1. K2CuVSe2S2 in C2, temperature: 300: r2SCAN meta-GGA r2SCAN Boltzmann-transport lattice thermal conductivity κ_l along the best-conducting direction at 300 K 0.93 W/m·K, isotropic average of the lattice thermal conductivity tensor at 300 K without isotopic disorder (phonon Boltzmann equation, r2SCAN meta-GGA) 0.57 W/m·K, four-phonon scattering fraction for heat-carrying modes at 300 K from the Boltzmann transport equation with r2SCAN 23.5 %, phonon MFP at 50% of cumulative κ_L at 300 K from the Boltzmann transport equation with r2SCAN 6.8 nm, lattice thermal conductivity κ_a at 300 K from r2SCAN BTE calculations 0.47 W/m·K, lattice thermal cond. κ_latt ∥ b (T = 300 K, r2SCAN, Boltzmann eq.) 0.35 W/m·K